Simulation summary

Crystal	Space group	Case	Theory	Remark	Result	measured
tetragonal MoFe2Pt3 (110) surface	P4/mmm	3.8 Å film	DFT-r2SCAN	doubtful	density of states within about 0.2 eV of the Fermi level 0.807 states/eV per atom	-
orthorhombic Ta2O5	Cmmm	Se_O (site 3 of 3), 2% Se	DFT-HSE06	-	calculated widest gap near the Fermi level 2.375 eV; calculated gap between filled and empty levels 2.375 eV	Ta2O5 (phase not stated): band gap 4.0 eV (n-type)
GaAlS3	Pnma	(010) surface, 3.6 Å film	DFT-HSE06	-	calculated band gap 3.81 eV	-
orthorhombic Si4C3Ge	Pmm2	N_C (site 2 of 2), 16.7% N	DFT-r2SCAN	-	lattice constant a 3.061 Å; lattice constant b 7.150 Å; lattice constant c 4.519 Å; mean distance from the doped site to its 4 nearest neighbours 1.998 Å; change in volume per atom 0.479 %	-
monoclinic In2Ga4BP7	Cm	-	DFT-r2SCAN	-	lattice constant a 27.54 Å; lattice constant b 3.836 Å; lattice constant c 5.489 Å	-
trigonal V3Mo5N8	P-3m1	-	DFT-HSE06	-	density of states within about 0.4 eV of the Fermi level 0.383 states/eV per atom	-
tetragonal Cs2Sr2AsBi	P4mm	Ge_Bi, 1 in 4	DFT-HSE06	-	substitution energy 2.19 eV	-
Pt2BiSb	P-6m2	neutral Bi-on-Sb antisite, 32-atom cell	AM05	-	density of states within about 0.4 eV of the Fermi level 0.495 states/eV per atom	-
NbS2	P-6m2	sheet, 1 layer	r²SCAN+D3(BJ)	-	mean distance to the nearest neighbour 2.476 Å; height between the outermost atoms 3.104 Å; lattice constant a 3.341 Å	-
monoclinic Cu2CoCrO4	C2/m	N_O (next to 3 Co and 1 Cu), 1 in 16	DFT-r2SCAN	-	largest spin moment on one atom 2.514 μB	-
Sr4Fe3IrSi4	P-4m2	neutral Si vacancy (next to 4 Fe), 24-atom cell	DFT-PBEsol	-	mean outward shift of the defect site's first shell of neighbours -0.248 Å; largest shift of a host atom 0.272 Å	-
tetragonal BaMg6Al2	P4/mmm	Sn_Mg (12-fold site), 1 in 48	BLYP	doubtful: it includes the strain energy of another functional's geometry	substitution energy -0.45 eV	-
hexagonal Hf4C2AsTe (11-20) surface	P-6m2	6.9 Å film	DFT-PBEsol	-	work function 4.00 eV	-
Ca2PbSnO6	P21/c	(010) surface, 11.6 Å film	DFT (LDA)	-	electron affinity 5.44 eV	-
tetragonal Zn2SiO4	I-42d	As_Si, 1 in 6	DFT-HSE06	-	calculated widest gap near the Fermi level 4.041 eV; calculated gap between filled and empty levels 0.000 eV	undoped Zn2SiO4 (willemite, R-3): band gap 5.4 eV
CdI2-type SiS2	P-3m1	-	DFT-HSE06	-	calculated widest gap near the Fermi level 2.321 eV; calculated gap between filled and empty levels 2.321 eV	-